First-principles data

Compound & Space group & System & Theory & Remark & Result \\
\hline
NaErO2 & C2/c & Mg on Er's site, site 4e at 0 0.31 0.25 & r2SCAN with HSE06 band edges & further charges may be stable & spectral width of the emission at T = 300 K (e⁻ capture, initial q = 0) 0.68 eV \\
CaB4S7 & Pmn21 & interstitial Ca & r2SCAN with HSE06 band edges & - & 300 K emission peak width (FWHM) for capture of a VBM hole by the +1 charge state 0.27 eV \\
bixbyite indium oxide & Ia$\bar{3}$ & strontium incorporated on the indium sublattice, at (0, 0, 0), Wyckoff 8a & DFT-HSE06 & - & spectral width of the emission at T = 300 K (e⁻ capture, initial q = 0) 0.63 eV \\
monoclinic Zn$_3$SeS$_2$ & Cc & selenium-on-zinc antisite, at (0.02, 0.41, 0.01), Wyckoff 4a & r2SCAN with HSE06 band edges & - & 300 K emission peak width (FWHM) for capture of a VBM hole by the -1 charge state 0.53 eV \\
orthorhombic Na$_2$Mg$_2$NiH$_6$ & Pnma & vacancy on the hydrogen sublattice, 8d site (0.22, 0.48, 0.87) & r2SCAN with HSE06 band edges & - & spectral width of the emission at T = 300 K (e⁻ capture, initial q = +1) 0.52 eV \\
tetragonal MgZnS$_2$ & P$\bar{4}$m2 & vacancy on the sulfur sublattice & r2SCAN with HSE06 band edges & further charges may be stable & 300 K emission peak width (FWHM) for capture of a VBM hole by the 0 charge state 0.61 eV \\
orthorhombic Ba$_4$PtTi$_2$O$_{10}$ & Cmce & vacancy on the oxygen sublattice, Wyckoff site 8f, x = 0, y = 0.23, z = 0.35 & r2SCAN with HSE06 band edges & further charges may be stable & 300 K emission peak width (FWHM) for capture of a VBM hole by the +1 charge state 0.72 eV \\
clinoenstatite (MgSiO3) & P21/c & Al on Si's site, site 4e at 0.05 0.16 0.82 & r2SCAN with HSE06 band edges & - & spectral width of the emission at T = 300 K (e⁻ capture, initial q = 0) 0.74 eV \\
monoclinic CaZn$_3$O$_4$ & Cm & interstitial oxygen & r2SCAN with HSE06 band edges & further charges may be stable & spectral width of the emission at T = 300 K (e⁻ capture, initial q = +1) 0.73 eV \\
Sm2CoScO6 & P21/c & interstitial H & r2SCAN with HSE06 band edges & - & 300 K emission peak width (FWHM) for capture of a VBM hole by the 0 charge state 0.70 eV \\
MgAg2SiTe4 & I-42m & P-on-Si substitution & r2SCAN+rVV10 with HSE06 band edges & - & spectral width of the emission at T = 300 K (e⁻ capture, initial q = +1) 0.23 eV \\
orthorhombic GaAlN$_2$ & Pmc2$_1$ & vacancy on the gallium sublattice & r2SCAN with HSE06 band edges & - & spectral width of the emission at T = 300 K (e⁻ capture, initial q = -2) 0.49 eV \\
triclinic NaPO$_3$ (sodium metaphosphate) & P$\bar{1}$ & fluorine incorporated on the oxygen sublattice, 2i position, fractional coordinates 0.13, 0.73, 0.51 & r2SCAN with HSE06 band edges & - & 300 K emission peak width (FWHM) for capture of a VBM hole by the -1 charge state 0.95 eV \\
Ruddlesden–Popper Ba$_3$Zr$_2$O$_7$ & - & vacancy on the zirconium sublattice & r2SCAN with HSE06 band edges & further charges may be stable & spectral width of the emission at T = 300 K (e⁻ capture, initial q = -3) 0.53 eV \\
Mg2CdSeS2 & Cmc21 & N on Se's site & r2SCAN+rVV10 with HSE06 band edges & - & spectral width of the emission at T = 300 K (e⁻ capture, initial q = 0) 0.48 eV \\
monoclinic PdGeSeS$_2$ & C2/m & germanium-on-palladium antisite & r2SCAN+rVV10 with HSE06 band edges & further charges may be stable & spectral width of the emission at T = 300 K (e⁻ capture, initial q = +1) 0.21 eV \\
α-pentalithium aluminate & - & lithium-on-aluminum antisite & r2SCAN with HSE06 band edges & further charges may be stable & spectral width of the emission at T = 300 K (e⁻ capture, initial q = -1) 0.71 eV \\
Bi2WO6 & Pca21 & O vacancy, site 4a at 0.24 0.5 0.78 & r2SCAN with HSE06 band edges & further charges may be stable & 300 K emission peak width (FWHM) for capture of a VBM hole by the 0 charge state 0.55 eV \\
orthorhombic Lu$_2$ZrO$_5$ & Cmcm & zirconium-on-lutetium antisite & r2SCAN with HSE06 band edges & further charges may be stable & 300 K emission peak width (FWHM) for capture of a VBM hole by the 0 charge state 0.70 eV \\
monoclinic V$_2$Te$_2$O$_9$ & P2$_1$/c & interstitial tellurium & r2SCAN with HSE06 band edges & - & 300 K emission peak width (FWHM) for capture of a VBM hole by the +3 charge state 0.52 eV \\
orthorhombic TmAgSe$_2$ & P2$_1$2$_1$2$_1$ & fluorine incorporated on the selenium sublattice, at (0.23, 0.58, 0.73), Wyckoff 4a & r2SCAN with HSE06 band edges & - & 300 K emission peak width (FWHM) for capture of a VBM hole by the -1 charge state 0.41 eV \\
monoclinic Mg$_5$CdO$_6$ & C2/m & cobalt incorporated on the magnesium sublattice, at (0, 0, 0), Wyckoff 2a & r2SCAN with HSE06 band edges & - & spectral width of the emission at T = 300 K (e⁻ capture, initial q = +2) 0.60 eV \\
triclinic Rb$_4$Th$_2$(P$_2$Se$_6$)$_3$ & P$\bar{1}$ & vacancy on the rubidium sublattice, 2i position, fractional coordinates 0.3, 0.83, 0.65 & r2SCAN+rVV10 with HSE06 band edges & further charges may be stable & spectral width of the emission at T = 300 K (e⁻ capture, initial q = 0) 0.42 eV \\
monoclinic Ba$_2$Y$_2$O$_5$ & C2/m & vacancy on the oxygen sublattice, at (0, 0, 0), Wyckoff 2a & r2SCAN with HSE06 band edges & further charges may be stable & 300 K emission peak width (FWHM) for capture of a VBM hole by the +1 charge state 0.59 eV \\